Simulation summary

Within ωB97X-D3(BJ), the gas-phase protolysis W(CH3O)2Cl3 + CH3OH → W(CH3O)3Cl2 + HCl is found to have a r(W–O) for the bond formed in the first product of 1.83 Å, a Mayer bond order between the newly bonded W and O atoms in the first product of 1.20, a q_W (Hirshfeld, product 1) of 0.70 e, a distance between the newly bonded H and Cl atoms in the second product of 1.28 Å and a second-product Mayer bond order for the newly created H–Cl bond of 0.99. Within r2SCAN+rVV10, a Cl atom (in BCl2; bonded to B; one of 2 alike) of reacted BCl3 (split into BCl2 (on O) and Cl (on Al)) on hydroxylated α-Al2O3(0001), with 5.1 terminal OH and 5.1 bridging OH per nm² (coverage 0.73 per nm²) (remark: other products may be lower) is found to have a r(Cl-B) of 1.81 Å and a Δz above the uppermost heavy atom of the adsorbate-free surface of 2.4 Å. A surface Hf atom (bonded to 6 O, and to C and Zn of the adsorbate; 1.6 Å below the adsorbate-free surface's top heavy atom) beside intact adsorbed ZnMe2 on (-111)-oriented monoclinic HfO2 after surface hydroxylation (2.3 × 10¹⁴ terminal and 2.3 × 10¹⁴ bridging OH groups/cm²) (θ = 0.76 nm⁻²) was studied in r2SCAN ΔSCF on r2SCAN+rVV10 geometries (remark: its lab check passed, but had no case like this; less sure for a transition metal in a compound), where its hafnium 4f7/2 core-electron binding energy shift (ΔCEBE) from the same level in the substrate equals 0.18 eV, its initial-state contribution to the Hf 4f7/2 core-level shift relative to the substrate peak equals 0.16 eV and its screening component of the substrate-referenced hafnium 4f7/2 binding-energy shift equals 0.02 eV. Within LAK on r2SCAN geometries, an O atom (bonded to 2 In and 2 Zn at 2.03 to 2.31 Å) in amorphous In-Zn oxide (In:Zn = 1:5) (defect-free, quenched sample 6) (remark: such values missed their lab check; a learned potential made the glass) is found to have a ¹⁷O quadrupole coupling constant (C_Q) of -2.42 MHz. the reaction Al(CH3CH(CH2)CH3)I* → AlI* + CH3CH(CH2)CH3* on Al/Cu-terminated θ-CuAl2(101) was studied in r2SCAN+rVV10//rev-vdW-DF2 (remark: the same calculation in rev-vdW-DF2 missed its lab check), where its reaction barrier measured from the adsorbed reactant equals 0.75 eV. Within rev-vdW-DF2//r2SCAN+rVV10, the reaction N-GaEt2* + NH3 + NH3 → N-GaEt(NH2)* + C2H6 + NH3 (co-reactant's ligand exchange; following N-H* + GaEt3 → N-GaEt2* + C2H6; the grafted Ga is bonded to one N and one NH2 of the surface) on (0001)-oriented beta-Si3N4 with surface concentrations of 6.0 NH2/nm2 and 6.0 NH/nm2 (1.50 nm² supercell) (remark: r2SCAN+rVV10 missed its lab check on barriers) is found to have an intrinsic activation energy (adsorbed state to transition state) of 1.58 eV, an energy of the activated complex with the isolated reactants taken as zero of 0.81 eV and a reverse energy barrier from the product state before desorption of 1.72 eV. B on C's site next to a vacancy of C in 4H-SiC (P63mc) (on the quasi-cubic site of C and the quasi-cubic site of C, net spin 1 μB at charge 0 and 0 μB at charge -1) was studied in HSE06 (remark: such energies were too low in their lab check), where its vertical emission energy for radiative electron capture at charge state 0 equals 0.47 eV, its optical ionization energy (vertical) for electron detrapping from charge -1 equals 1.84 eV, its vertical emission energy for radiative hole capture at charge state -1 equals 1.30 eV and its E_opt (vertical), hole photoionization to the valence band from charge 0 equals 2.67 eV. the aqueous cleavage of the Al-O bond of AlCl2(H2O)-OAl(OH)2(H2O) (a cluster model of Al2O3) by acid hydrolysis with H3O⁺ (3 further explicit waters, etchant at 1 mol/L, hydrolysis) was studied in ωB97M-V/C-PCM//B3LYP-D4 (remark: this method missed its lab check; includes the metal's uptake of water; the metal may hold too few waters; forms with a further bridge, which can be much lower, were left out), where its free energy of the pre-reaction complex with respect to the isolated reactants at 25 °C equals -60.8 kJ/mol, its Gibbs free energy of activation for Al–O bond cleavage at 25 °C relative to the separated reactants equals -29.8 kJ/mol and its Gibbs free energy of the product complex relative to the separated reactants at 25 °C equals -34.7 kJ/mol. Within harmonic transition-state theory on optB88-vdW//rev-vdW-DF2, the reaction Mo(C6H6)2* → Mo(cyclo[CCHCHCHCHCH])(C6H6)* + H* on Si-terminated tetragonal MoSi2(112) precovered with 4.8 H per nm² (surface cell area 1.65 nm²) (remark: the same calculation in rev-vdW-DF2 missed its lab check on clean surfaces' barriers; the surface itself rearranges; may be too fast, as any rise to the separated fragments isn't counted) is found to have a lg(k_fwd/s⁻¹) at 200 °C of -0.1, a lg(k_fwd/s⁻¹) at 300 °C of 2.1 and a lg(k_fwd/s⁻¹) at 400 °C of 3.6. Within rev-vdW-DF2, the reaction SiO* → O* + Si* on Si-terminated Mo3Si(110) precovered with 17.7 Si per nm² (surface cell area 1.35 nm²) (remark: the barrier may be too high, as the path starts above the reactants' lowest state; the search may have missed a lower arrangement of the layer) is found to have an O-Si separation at the saddle point for the dissociating bond of 2.38 Å, an imaginary frequency of the transition state (magnitude, rigid slab) of 66 1/cm, a net Bader charge of the adsorbate at the transition state of -1.24 e and a ZPE difference between transition state and initial state of -0.03 eV. AbC BaC-stacked PtSSe on SnS2, with PtSSe ordered S-Pt-Se from the bottom (sites labeled bottom to top, uppercase for anions and lowercase for cations, strained to the same lattice parameter) was studied in optB86b-vdW (remark: not checked against measurements), where its electrostatic potential step Δφ across the slab (vacuum above minus below) equals 498.7 mV, its interlayer shear phonon frequency with the layers treated as rigid equals 20.1 1/cm and its ω_LBM (rigid layers) equals 29.1 1/cm. CH3OH* → CH3O* + H* on Rh(111) precovered with 11.9 O/nm² (surface cell area 1.01 nm²) was studied in harmonic transition-state theory on RPBE//rev-vdW-DF2, where its lg(k_fwd/s⁻¹) at 200 °C equals -1.9, its lg(k_fwd/s⁻¹) at 300 °C equals 0.7, its lg(k_fwd/s⁻¹) at 400 °C equals 2.5, its lg(k_rev/s⁻¹) at 300 °C, site-normalised, unit coverages equals 10.9 and its log10(reaction probability per collision from the gas) at 300 °C, site blocking by the layer ignored equals -15.7.